DFT results

WN (Pm-3m), interstitial Y | optB86b-vdW on r²SCAN geometries (remark: not checked against measurements) | heat of solution of Y from bulk yttrium: 0.06 eV
an O vacancy with added NH near the interface of amorphous SiO2 on amorphous InGaZnO4, 6.4 Å into the amorphous InGaZnO4 from interface 1 | HSE06 (remark: one site in one model; the passivant doesn't stay bonded at the defect; a nearby site is lower; a lower state of another sort isn't counted; includes a wider rearrangement of the stack; an unsure charge correction; this method missed its lab check) | trap energy ET − EV for the +6/+3 transition, with respect to the a-InGaZnO4 valence band: 1.53 eV
amorphous In-Zn mixed oxide with a molar In-to-Zn ratio of 1:2, Zn atom (bonded to 4 O; 3.95 Å from the defect) at an O vacancy with one H 2.9 Å away (charge -1; as H on metal; the missing O was bonded to 4 Zn; the metals nearest to the vacant site are Zn at 1.5 Å, Zn at 1.6 Å, Zn at 1.8 Å, Zn at 2.3 Å and Zn at 3.2 Å) | LAK on r²SCAN geometries (remark: such values missed their lab check; a learned potential made the glass; it may ionize in a larger cell; metals trap two of the electrons, and in HSE06 such forms are almost never as stable as charge +1) | nuclear quadrupole coupling constant C_Q of ⁶⁷Zn: -30.0 MHz
amorphous In-Ga mixed oxide with a molar In-to-Ga ratio of 1:5, Ga atom (neighbours O at 1.87, 1.90, 2.00 and 2.12 Å; H at 1.57 Å; nearest metal Ga at 3.00 Å; 1.57 Å from the defect) at interstitial H (charge -1; as H on metal; nearest metals Ga at 1.6 Å, Ga at 2.3 Å, Ga at 2.4 Å, Ga at 2.8 Å and Ga at 3.0 Å) | r²SCAN (remark: such values missed their lab check; a learned potential made the glass; usually not the lowest form at this charge) | C_Q(⁷¹Ga): -27.4 MHz | EFG asymmetry parameter η: 0.38
2H-AlN, Si_Al-Be_Al, charge +1, spin 1/2, about Cs symmetry, nucleus: Al with 4 N at 1.87 to 1.89 Å, 1.89 Å from the atom with the most spin | HSE06 (remark: the isotropic part lacks core polarization) | ²⁷Al Fermi contact coupling A_iso: -27.5 MHz | ²⁷Al dipolar hyperfine coupling b (A∥ = a_iso + 2b): 1.20 MHz
Cu(iPr-amd) adsorbed on Al/Cu-terminated η2-CuAl(001) (axes b < c < a), iPr-amd: N,N'-diisopropylacetamidinate | detailed balance with unit sticking on optB88-vdW//rev-vdW-DF2 (remark: the same calculation in rev-vdW-DF2 missed its lab check on binding energies) | log10 k_des (s⁻¹) at 200 °C: -26.5 | log10 k_des (s⁻¹) at 300 °C: -18.5 | log10 k_des (s⁻¹) at 400 °C: -12.9
Q³ α-cristobalite SiO2(101) surface (4.9 SiOH nm⁻²), band of the Ti-O stretch of O bonded to Hf and Ti (one mode per cell) at the reacting site after the step Hf-O-H* + Ti(OMe)4 → Hf-O-Ti(OMe)3* + MeOH (earlier: HfCl4 binds at O-H and loses Cl as HCl, then H2O replaces the grafted group's Cl with OH, releasing HCl (three times)), cell area 1.6 nm² | r²SCAN+rVV10 (remark: not checked against measurements; the product may have lower forms; less sure, as it couples to atoms that were held) | IR intensity per cell with the field normal to the surface: 210 km/mol
perovskite BaTiO3 with 1 C for Ti in 8 formula units, stress-free, space group R3m, pseudocubic axes a ≤ b ≤ c | GGA-PBEsol (remark: the same calculation in r2SCAN+rVV10 missed its lab check; functionals give different forms of the perovskite cell; the cell is polar, so this may be a frozen ferroelectric's response) | soft phonon frequency for polarization along a: 160 1/cm | soft phonon frequency for polarization along b: 160 1/cm | soft-mode frequency ωs in the c direction: 160 1/cm | a-axis soft-mode contribution normalized to the a-axis ionic dielectric constant: 0.24 | soft-mode fraction of the ionic dielectric constant along b: 0.24 | proportion of the ionic dielectric response along c arising from the soft phonon: 0.24
RhAl (Pm-3m), scandium diffusion via vacancies, Al-site substitutional–vacancy pair, vacancy also on the Al site | RPBE on r²SCAN geometries (remark: not checked against measurements) | solute–vacancy binding enthalpy at 0 K (positive when the pair is bound): 0.03 eV
monoclinic ZrO2, point defect Fe_Zr, charge -2, spin 2, about C1 symmetry, nucleus: O with 3 Zr at 2.10 to 2.18 Å, 2.47 Å from the atom with the most spin | PBEsol on HSE06 geometries | isotropic hyperfine parameter a for ¹⁷O: -5.49 MHz | electron–nuclear dipolar coupling constant T for ¹⁷O (A∥ = A_iso + 2T): -1.62 MHz | oxygen-17 quadrupole coupling constant (QCC): 0.94 MHz | Voronoi spin population of the atom: 0.034 electrons
Si (Fd-3m), ordered alloy with Te substituting for 1 of 16 Si atoms, R3m Si15Te cell, zero net charge, (111)[11-2] shear deformation with all other strains free to relax | r²SCAN (remark: the cell distorts with no load, and only one orientation of that was followed; a metastable form, as the cell has a lower one with no load; on a k-mesh that may miss the band edges) | calculated Eg at a shear strain of 0% (highest filled to lowest empty state, 0 if the solute contributes carriers): 0.00 eV | calculated Eg at a shear strain of 1.4% (highest filled to lowest empty state, 0 if the solute contributes carriers): 0.00 eV | calculated Eg at a shear strain of 3.5% (highest filled to lowest empty state, 0 if the solute contributes carriers): 0.00 eV | calculated Eg at a shear strain of 7% (highest filled to lowest empty state, 0 if the solute contributes carriers): 0.00 eV | calculated Eg at a shear strain of 8.8% (highest filled to lowest empty state, 0 if the solute contributes carriers): 0.00 eV | calculated Eg at a shear strain of 9.6% (highest filled to lowest empty state, 0 if the solute contributes carriers): 0.00 eV
hydrogen at an interstitial site near the junction of orthorhombic-phase HfO2(100) and amorphous SiO2, 6.4 Å into the amorphous SiO2 from interface 1, bonded to 1 O at charge +1, bonded to 1 Si at charge -1, Fermi level at the VBM of orthorhombic HfO2, against H2 molecules | HSE06 (remark: one site in one model; the H stays a proton, with its electrons on the stack's own atoms; not checked against measurements) | formation energy (q = 0): 2.28 eV